At the r2SCAN level, α-bismuth triborate (calculated at 300 K) shows a median phonon group velocity (heat-carrying modes, minimum-κ direction) of 1.6 km/s.
According to r2SCAN+U, Ag2MnTeO6 (R3) (calculated at 600 K) has a median phonon group velocity (heat-carrying modes, minimum-κ direction) of 2.4 km/s.
According to r2SCAN, LaP5O14 (P21/c) (at 300 K) has a median phonon group velocity (heat-carrying modes, minimum-κ direction) of 1.1 km/s and a median phonon lifetime (heat-carrying modes, minimum-κ direction) of 2.3 ps.
According to r2SCAN+rVV10, C4H4Li2O6 (C2221) (at 300 K) has a median phonon group velocity (heat-carrying modes, minimum-κ direction) of 1.4 km/s.